Simulation summary

When NbSi2 [P6222] (0.2 at.% excess Si) is calculated with r²SCAN + dilute-defect thermodynamics (remark: this method missed its lab check on diffusion in compounds; a lower path may exist), the total effective activation energy (vacancy formation plus migration) for diffusion perpendicular to the c axis by Nb vacancies at 300 °C is 4.95 eV, the Arrhenius activation energy of D⊥c for the Nb antisite-vacancy pair at 300 °C, including defect formation and migration is 11.13 eV, the Arrhenius activation energy of D⊥c for the Si antisite-vacancy pair at 300 °C, including defect formation and migration is 4.36 eV, the Q2V,eff (⟂ c, 300 °C), E_f,2V + Em,2V is 6.03 eV and the in-plane (basal) effective diffusion activation energy for interstitial Nb at 300 °C, sum of formation and migration energies is 9.30 eV.